Simulation summary

heavily arsenic-doped 3C-SiC (F-43m, doping concentration 3.0×10²¹ cm⁻³, 6.25% C-site substitution), neutral dopants in a periodic supercell, undoped r2SCAN lattice parameters, without SOC by LAK on r²SCAN geometries (remark: not checked against measurements) → Fermi level referenced to the CBM in the charged, jellium-compensated undoped cell with as many conduction electrons 0.952 eV